DFT results

crystal; symmetry; system; theory; max. displacement of host atoms [angstrom]
ReSTe; I-4m2; neutral F interstitial, 24-atom supercell; GGA-PBE; 0.034
Cu-Al compound CuAl₇; P2/m; neutral C interstitial, 32-atom supercell; GGA-PBEsol; 0.120
copper indium gallium oxide Cu₂InGaO₄; P-3m1; neutral Li interstitial, 32-atom supercell; GGA-PBE; 0.294
spinel cadmium indium oxide; -; neutral H interstitial, 28-atom supercell; GGA-PBE; 0.416
ordered InAs₀.₈Sb₀.₂; Cm; neutral Sb self-interstitial, 30-atom supercell; GGA-PBEsol; 2.317
wurtzite indium mononitride; -; neutral C interstitial, 36-atom supercell; r²SCAN; 0.915
yttrium scandium nitride YSc₄N₅; R-3m; neutral N self-interstitial, 30-atom supercell; GGA-PBEsol; 0.593
Ge₃C; P2/m; neutral C self-interstitial, 32-atom supercell; r²SCAN; 1.617